Relaxed structures from a DFT study of a recoiling W atom in WS2; 2H polytype, bonded to 6 S, 150-atom cell at 0 K, at r2SCAN+rVV10's lattice, 16° from pointing at a bonded neighbour, on a line that passes 0.7 Å from the S atom 2.3 Å ahead

They can include metastable forms, forms that only their symmetry keeps from distorting, and reference structures, such as a clean host or a free molecule. Many lattices were held, and may come from another functional. Learned potentials proposed many of the starting structures, and made any amorphous part.

A supercell after a recoil (100 S and 50 W atoms), relaxed in r2SCAN:
150
Lattice="6.3462 5.4959 -12.4532 1.5865 8.2439 12.4532 15.8654 0 0" pbc="T T T"
S 21.075 6.106 -11.234
S 8.008 6.451 -11
W 20.6 4.601 -9.49
W 14.253 4.679 -9.459
W 17.436 4.687 -9.488
W 15.819 7.445 -9.47
W 7.936 4.646 -9.423
W 11.103 4.658 -9.435
W 9.489 7.33 -9.439
W 12.671 7.421 -9.445
S 20.612 6.573 -8.132
S 9.52 3.74 -7.865
S 6.314 3.768 -7.881
S 12.69 3.756 -7.878
S 15.856 3.775 -7.918
S 18.991 3.776 -7.903
S 7.934 6.458 -7.909
S 11.108 6.489 -7.879
S 14.264 6.509 -7.898
S 17.416 6.524 -7.931
S 4.755 4.699 -4.807
S 7.928 4.692 -4.797
S 11.093 4.693 -4.791
S 14.262 4.705 -4.8
S 17.448 4.703 -4.812
S 6.336 7.448 -4.814
S 9.505 7.446 -4.814
S 12.68 7.457 -4.81
S 15.856 7.461 -4.809
S 19.034 7.456 -4.813
S 7.92 10.197 -4.813
S 11.095 10.202 -4.807
S 14.271 10.21 -4.796
S 17.444 10.214 -4.792
S 20.615 10.206 -4.802
W 17.445 6.538 -3.254
W 9.508 9.28 -3.252
W 3.167 3.784 -3.247
W 6.337 3.787 -3.234
W 9.508 3.785 -3.222
W 12.685 3.803 -3.222
W 15.862 3.795 -3.25
W 4.751 6.534 -3.25
W 7.921 6.533 -3.249
W 11.092 6.54 -3.248
W 14.267 6.55 -3.25
W 6.337 9.279 -3.248
W 12.68 9.287 -3.245
W 15.857 9.288 -3.24
W 19.031 9.283 -3.242
S 3.168 1.956 -1.676
S 6.329 1.961 -1.663
S 15.877 1.976 -1.681
S 4.744 4.706 -1.683
S 7.915 4.712 -1.674
S 11.085 4.724 -1.677
S 14.279 4.724 -1.692
S 17.45 4.711 -1.691
S 6.334 7.449 -1.688
S 19.029 7.447 -1.689
S 9.504 7.454 -1.689
S 12.677 7.46 -1.687
S 15.859 7.454 -1.689
S 7.926 10.189 -1.688
S 11.09 10.195 -1.685
S 14.266 10.194 -1.676
S 17.444 10.188 -1.673
S 20.621 10.189 -1.68
S 9.501 1.967 -1.638
S 12.758 1.99 -1.604
W 14.007 2.54 0.688
S 15.725 3.956 1.173
S 12.456 4.127 1.246
S 7.899 1.016 1.433
S 11.087 1.05 1.426
S 9.407 3.791 1.444
S 4.706 6.492 1.445
S 17.397 6.531 1.417
S 14.196 6.64 1.381
S 15.825 9.284 1.426
S 18.999 9.256 1.43
S 14.254 12.002 1.439
S 17.42 12.014 1.424
S 20.583 11.964 1.418
S 4.766 0.986 1.455
S 3.083 3.704 1.454
S 6.275 3.758 1.453
S 7.865 6.518 1.477
S 10.999 6.587 1.471
S 6.304 9.236 1.469
S 9.472 9.247 1.484
S 12.64 9.283 1.455
S 7.969 11.895 1.462
S 11.101 11.972 1.466
W 14.174 4.793 2.883
W 12.689 2.016 2.95
W 4.67 4.656 3.002
W 7.849 4.682 3.025
W 10.989 4.72 3.008
W 17.342 4.682 2.959
W 6.272 7.414 3.027
W 15.8 7.447 2.972
W 18.985 7.426 2.984
W 12.638 7.462 3.011
W 7.892 10.144 3.05
W 11.073 10.162 3.037
W 14.248 10.182 3.006
W 17.416 10.181 2.986
W 20.57 10.165 3.003
W 9.444 7.442 3.053
S 15.761 3.704 4.3
S 3.034 3.733 4.525
S 12.659 3.8 4.481
S 14.23 6.521 4.542
S 17.384 6.491 4.516
S 6.259 3.754 4.573
S 9.451 3.757 4.573
S 4.67 6.487 4.565
S 7.85 6.504 4.599
S 11.05 6.523 4.59
S 6.27 9.247 4.59
S 9.479 9.261 4.619
S 12.671 9.269 4.586
S 15.838 9.263 4.551
S 18.981 9.251 4.555
S 3.168 7.449 7.649
S 6.343 7.451 7.662
S 9.517 7.457 7.68
S 12.681 7.474 7.691
S 15.858 7.452 7.659
S 4.759 10.192 7.653
S 7.936 10.192 7.671
S 11.115 10.183 7.697
S 14.268 10.191 7.711
S 17.446 10.194 7.657
W 1.585 6.528 9.209
W 4.751 6.533 9.214
W 7.924 6.537 9.228
W 11.099 6.537 9.24
W 14.273 6.535 9.224
W 3.177 9.277 9.214
W 6.34 9.281 9.223
W 9.512 9.282 9.246
W 15.88 9.273 9.232
W 12.688 9.282 9.283
S 3.169 7.445 10.777
S 6.331 7.449 10.783
S 9.506 7.446 10.8
S 12.691 7.432 10.81
S 15.873 7.429 10.774
